Computed values

monoclinic PaLa2Cs2Se6 (space group C2/m, No. 12) by r²SCAN+rVV10 => mean force-constant self-term for Cs 27 N/m, mean force-constant self-term for La 116 N/m, mean force-constant self-term for Pa 176 N/m, mean force-constant self-term for Se 77 N/m
orthorhombic HfGeTe4 (space group Cmc2_1, No. 36) by r²SCAN+rVV10 => mean force-constant self-term for Hf 164 N/m, mean force-constant self-term for Ge 125 N/m, mean force-constant self-term for Te 103 N/m
orthorhombic Y3Lu5O12 (space group I2_12_12_1, No. 24) by r2SCAN => mean force-constant self-term for Lu 261 N/m, mean force-constant self-term for Y 250 N/m, mean force-constant self-term for O 175 N/m
kuksite (Pb3Zn3TeO14P2) by r2SCAN => mean force-constant self-term for Pb 95 N/m, mean force-constant self-term for Zn 182 N/m, mean force-constant self-term for P 960 N/m, mean force-constant self-term for Te 753 N/m, mean force-constant self-term for O 278 N/m
BaZnP2O7 (space group P-1) by r2SCAN => mean force-constant self-term for Ba 92 N/m, mean force-constant self-term for Zn 160 N/m, mean force-constant self-term for P 1018 N/m, mean force-constant self-term for O 351 N/m
triclinic PdY6Br10 (space group P-1, No. 2) by r²SCAN+rVV10 => mean force-constant self-term for Y 121 N/m, mean force-constant self-term for Pd 207 N/m, mean force-constant self-term for Br 54 N/m
alpha-Ga2O3 (space group R-3c) by r2SCAN => mean force-constant self-term for Ga 282 N/m, mean force-constant self-term for O 244 N/m
YPtSb (space group F-43m) by r2SCAN => mean force-constant self-term for Y 155 N/m, mean force-constant self-term for Pt 105 N/m, mean force-constant self-term for Sb 131 N/m
monoclinic gadolinium oxyorthosilicate (Gd2SiO5) (space group C2/c, No. 15) by r2SCAN => mean force-constant self-term for Gd 228 N/m, mean force-constant self-term for Si 733 N/m, mean force-constant self-term for O 251 N/m
trigonal RuBiCaO6 (space group P-31c, No. 163) by r2SCAN => mean force-constant self-term for Ca 96 N/m, mean force-constant self-term for Bi 403 N/m, mean force-constant self-term for Ru 555 N/m, mean force-constant self-term for O 187 N/m
cubic Ca4P2Te (space group Fd-3m, No. 227) by r²SCAN+rVV10 => mean force-constant self-term for Ca 81 N/m, mean force-constant self-term for P 104 N/m, mean force-constant self-term for Te 65 N/m
K2Pu2O7 (space group C2/c) by r2SCAN => mean force-constant self-term for K 39 N/m, mean force-constant self-term for Pu 669 N/m, mean force-constant self-term for O 153 N/m
cubic ordered CoGa0.5Al0.5 (space group Fm-3m, No. 225) by r2SCAN => mean force-constant self-term for Co 176 N/m, mean force-constant self-term for Ga 176 N/m, mean force-constant self-term for Al 169 N/m
alpha-SnO (space group P4/nmm) by r²SCAN+rVV10 => mean force-constant self-term for Sn 160 N/m, mean force-constant self-term for O 138 N/m
rhombohedral YLaBa3S6 (space group R-3c, No. 167) by r²SCAN+rVV10 => mean force-constant self-term for Ba 66 N/m, mean force-constant self-term for La 135 N/m, mean force-constant self-term for Y 166 N/m, mean force-constant self-term for S 85 N/m
orthorhombic strontium stannate (space group Pnma, No. 62) by r2SCAN => mean force-constant self-term for Sr 114 N/m, mean force-constant self-term for Sn 428 N/m, mean force-constant self-term for O 183 N/m